First-principles data

WP2 (C2/m), (100) surface, 3.7 Å film by optB88-vdW => density of states within about 0.2 eV of the Fermi level 0.588 states/eV per atom
ordered Sb₂Se₀.₅Te₂.₅ (P1), neutral antimony antisite on the tellurium site (Sb_Te) (site 1 of 5), 30-atom cell, from the pure elements by PET-OMAD-S+D3(BJ) (machine-learned potential) => formation energy 0.29 eV
ordered W₀.₅Mo₀.₅N (P3m1), oxygen on the nitrogen site (O_N) (site 2 of 4), 1 in 16 by PBE => substitution energy -0.16 eV
CuO₂Sn (P4mm) by PBE+D3(BJ) => density of states within about 0.2 eV of the Fermi level 0.436 states/eV per atom, mean Fermi velocity 3.379 10⁵ m/s
MoN(110) (I4/mmm), 4.0 Å film by PBEsol => work function 3.68 eV; vs measured: MoN (phase not stated): work function 5.33 eV (capacitor top electrode material)
AgLi₂Sn(110) (Fm3̄m), 8.9 Å film by PBE => work function 3.54 eV
zinc-blende Si₀.₅Ge₀.₅(110), 9.8 Å film, hydrogen-capped by HSE06@PBE => calculated band gap 1.68 eV; vs measured: Si0.5Ge0.5 (alloy, amorphous): optical gap 1.43 eV (film, hydrogenated a-Si,Ge:H, about 50 at.% Ge, magnetron sputtered, Tauc plot)
Mg₂O₃Zn (P3̄m1), gallium on the zinc site (Ga_Zn), 1 in 4 by PBE+D3 (remark: doubtful) => net spin moment of the cell 0.106 μB, largest spin moment on one atom 0.067 μB
SiTi(100) (Cmmm), 5.4 Å film by PET-OMAD-S (machine-learned potential) => surface energy 1.73 J/m2
Mn2Co4TlGa (R-3m), Fe substituting for Mn, 1 in 8 by SevenNet-l3i5 (machine-learned potential) => substitution energy 0.21 eV
ε-Ti2N (P42/mnm), (100) surface, 19.8 Å film by PBE => density of states within about 0.2 eV of the Fermi level 0.737 states/eV per atom
ordered Na₀.₅Li₀.₅Ga₄(010) (C2/m), 6.3 Å film by AM05 => work function 3.73 eV
HfSiC2 (R3m), under +2.25% of biaxial strain in the (0001) plane (on the ordered crystal's own axes) by HSE06 => calculated widest gap near the Fermi level 2.134 eV, calculated gap between filled and empty levels 2.134 eV
zircon GeO₄Th by HSE06+D3(BJ) => calculated band gap 5.82 eV
Mn₂NdSi₂ (I4/mmm) by PBEsol => net magnetic moment 1.31 μB/atom; vs measured: saturation moment per atom 1.03 μB (ThCr2Si2 type, powder, 4.2 K, at 20 kOe, Faraday method)
GaAlN2, (11-20) film, about 8 Å thick by PBEsol => ionization energy 5.75 eV
TaNbC2 (C2/m), (100) surface, 9.0 Å film by PBE (remark: doubtful) => density of states within about 0.2 eV of the Fermi level 0.348 states/eV per atom
Pd₂Si₂Th (I4/mmm), lithium on the palladium site (Li_Pd), 1 in 10 by r²SCAN => density of states within about 0.4 eV of the Fermi level 0.416 states/eV per atom
S₄SnZr (P3m1), antimony on the sulfur site (Sb_S) (site 4 of 4), 1 in 16 by HSE06 => largest spin moment on one atom 0.297 μB
O₆SnSr₂Ti(100) (I4/m), 5.6 Å film by PBEsol => surface energy 0.97 J/m2
wurtzite InN(112̄0) (P6₃mc), 3.5 Å film by HSE06 => ionization energy 6.07 eV
ordered Ge₀.₉Sn₀.₁ (R3m), neutral vacant germanium site (Va_Ge) (site 5 of 9), 30-atom cell by PBEsol => density of states within about 0.4 eV of the Fermi level 0.232 states/eV per atom
SrH2 (Fm-3m), (110) surface, 8.3 Å film by LDA => ionization energy 3.59 eV
GeO₆Ti₂ (C2) by rigid-ion Morse (force field) (remark: doubtful) => transverse speed of sound in a polycrystal 2.659 km/s, elastic Debye temperature 339.1 K